DFT results

HF adsorbed on amorphous SiO2 with 2.1 OSiMe3 and 2.1 OH per nm², coverage 0.69 per nm², intact by RPA@PBEsol//r²SCAN+rVV10 (remark: not checked against measurements; distant slab atoms move, so it may depend on the cell's size; one small patch, and a learned potential made the glass; the surface is metastable, as it has a lower form) => E_ads (negative for stable adsorption) -0.43 eV